Computed values

D022 TaPd3 (#139), Au_Pd (site 2 of 2), 1 in every 27 substituted by LDA (remark: doubtful: it includes the strain energy of another functional's geometry) -> substitution energy E_sub 0.55 eV
hexagonal ZnTe (#186), Ag_Zn, 1 in every 18 substituted by optB86b-vdW (remark: doubtful: it includes the strain energy of another functional's geometry) -> substitution energy E_sub 1.25 eV
LiNbO2 (P63/mmc), W substituting for Nb, 1 in 8 by PBEsol -> substitution energy E_sub 3.39 eV
Hf2ZrAgN (#10), C_N, 1 in every 6 substituted by r²SCAN+SOC (remark: doubtful: it includes the strain energy of another functional's geometry) -> substitution energy E_sub 1.71 eV
Sn5Ge7 (#143), Mn_Sn (next to 1 Ge and 3 Sn), 1 in every 15 substituted by optB88-vdW (remark: doubtful: it includes the strain energy of another functional's geometry) -> substitution energy E_sub 1.40 eV
A15 V3Ge (Pm-3n), Re substituting for Ge, 1 in 8 by r2SCAN -> substitution energy E_sub 0.31 eV
montroydite (HgO) (Pnma), Fe substituting for Hg, 1 in 16 by HSE06 (remark: doubtful: it includes the strain energy of another functional's geometry) -> substitution energy E_sub -1.54 eV
In2GaAs2Sb (#25), Al_Ga (next to 4 As), 1 in every 4 substituted by r²SCAN+SOC (remark: doubtful: it includes the strain energy of another functional's geometry) -> substitution energy E_sub -0.37 eV
Ga4Al2P3As3 (#115), Sn_Ga (site 1 of 2), 1 in every 16 substituted by TM (remark: doubtful: it includes the strain energy of another functional's geometry) -> substitution energy E_sub 1.56 eV
B2 PdAl (Pm-3m), Ni substituting for Pd, 1 in 16 by PBEsol -> substitution energy E_sub 0.61 eV
YbH2O2Cl (#11), Se_Cl, 1 in every 4 substituted by PBEsol -> substitution energy E_sub 1.84 eV
CoNiGe4 (#69), Al_Ge, 1 in every 16 substituted by PBEsol -> substitution energy E_sub -0.57 eV